Computed values

La₂InGe₂ (No. 55) | DFT (r2SCAN) | g(E_F) 0.38 per eV per atom
RbNiUSe₃ (No. 63) | r2SCAN+rVV10 | g(E_F) 0.33 per eV per atom
CeAg₃Br₂Cl₆ (No. 12) | r2SCAN+rVV10 | g(E_F) 0.58 per eV per atom
Pt₃AuBe₂ (No. 123) | DFT (r2SCAN) | g(E_F) 0.25 per eV per atom
Ru₅Al₄Si (No. 123) | DFT (r2SCAN) | g(E_F) 0.66 per eV per atom
ScMg₂ZrCu₂Au₂ (No. 115) | DFT (r2SCAN) | g(E_F) 0.59 per eV per atom
Hf₂Ta₂Rh (No. 139) | DFT (r2SCAN) | g(E_F) 0.93 per eV per atom
WNi4Pd (F-43m) | DFT (r2SCAN) | g(E_F) 0.77 per eV per atom
Ru2MoAl (P4/mmm) | DFT (r2SCAN) | g(E_F) 0.55 per eV per atom
MnTaS₄ (No. 12) | r2SCAN+rVV10 | g(E_F) 0.29 per eV per atom
LaYGaSi (No. 38) | DFT (r2SCAN) | g(E_F) 0.52 per eV per atom
TiNiB (Cmcm) | DFT (r2SCAN) | g(E_F) 0.57 per eV per atom
LaFe₂SiN (No. 63) | DFT (r2SCAN) | g(E_F) 0.085 per eV per atom
Ca2Au3Zn4Ge (P-4m2) | DFT (r2SCAN) | g(E_F) 0.37 per eV per atom
BaRh₃ (No. 166) | DFT (r2SCAN) | g(E_F) 1.05 per eV per atom
Ba2Sb (I4/mmm) | r2SCAN+rVV10 | g(E_F) 0.45 per eV per atom
Y₂MgRh₅Si₂ (No. 127) | DFT (r2SCAN) | g(E_F) 0.23 per eV per atom
ScTi₂Pt₃ (No. 10) | DFT (r2SCAN) | g(E_F) 0.58 per eV per atom
BaRh2AsP (I4mm) | DFT (r2SCAN) | g(E_F) 0.67 per eV per atom
YMg14Nb (Amm2) | DFT (r2SCAN) | g(E_F) 0.45 per eV per atom
MgRhBi (No. 216) | DFT (r2SCAN) | g(E_F) 0.59 per eV per atom
SrPd2In2 (I4/mmm) | DFT (r2SCAN) | g(E_F) 0.41 per eV per atom
Bi₆VO₁₂ (No. 148) | DFT (r2SCAN) | g(E_F) 0.43 per eV per atom
Y₂NiRhGa₄ (No. 38) | DFT (r2SCAN) | g(E_F) 0.51 per eV per atom
ScRu₂IrC (No. 123) | DFT (r2SCAN) | g(E_F) 0.29 per eV per atom
Sr2Cu3ZnAs4 (P-4m2) | DFT (r2SCAN) | g(E_F) 0.14 per eV per atom
Ti₄TaIn₃ (No. 139) | DFT (r2SCAN) | g(E_F) 0.42 per eV per atom
CaNb6Sn6 (P6/mmm) | DFT (r2SCAN) | g(E_F) 0.38 per eV per atom
PaSb₂ (No. 129) | r2SCAN+rVV10 | g(E_F) 0.78 per eV per atom
CsHgCo₂Br₈ (No. 148) | r2SCAN+U+rVV10 | g(E_F) 0.89 per eV per atom
La2RuPdC (P4/mmm) | DFT (r2SCAN) | g(E_F) 0.50 per eV per atom
Ba₈Bi₅Se (No. 82) | r2SCAN+rVV10 | g(E_F) 0.64 per eV per atom